Calculated properties

Within r2SCAN and HSE06, Gd$_{2}$WO$_{6}$ (P2/c) is found to have a low-frequency dielectric constant of 21.4.